Computed values

* Na2SnF6 (P42/mnm): r²SCAN density-of-states mass of conduction electrons 0.70 m0, effective density of states at the conduction band edge at 300 K 1.5e+19 cm^-3, energy offset of the second conduction band from the first 0.86 eV, effective mass of a hole (m*<sub>h</sub>) 8.3 m0, hole DOS mass m<sub>dh</sub> 6.5 m0, valence-band effective DOS at 300 K 4.1e+20 cm^-3
* ZrNiBC (#129): r²SCAN electric field gradient V<sub>zz</sub> at C -1.80 ×10²¹ V/m², C quadrupolar asymmetry parameter η<sub>Q</sub> 0.00
* triclinic MnH2I5 (P1, no. 1): HSE calculated bandgap 0.71 eV
* YZr<sub>2</sub>Co<sub>2</sub> (#139): r²SCAN CIE 1976 lightness 79, CIELAB red-green coordinate a* -3, b* coordinate in CIELAB colour space -1, chroma (C*<sub>ab</sub>) 3